Crystal & Space group & Case & Theory & Result \\
\hline
MgAl2O4 spinel & Fd-3m & Au on Mg's site & hybrid DFT (HSE06) & shortest Au–O bond length, q = +2 1.90 Å; Δr(Au) from the lattice site, q = +2 0.55 Å; shortest Au–O bond length, q = +1 1.91 Å; Δr(Au) from the lattice site, q = +1 0.46 Å; shortest Au–O bond length, q = 0 1.98 Å; Δr(Au) from the lattice site, q = 0 0.32 Å \\
alpha-quartz GeO2 & - & gold incorporated on the germanium sublattice & hybrid DFT (HSE06) & shortest Au–O bond length, q = +3 1.87 Å; Δr(Au) from the lattice site, q = +3 1.37 Å; shortest Au–O bond length, q = +2 1.88 Å; Δr(Au) from the lattice site, q = +2 1.06 Å; shortest Au–O bond length, q = +1 1.94 Å; Δr(Au) from the lattice site, q = +1 1.27 Å \\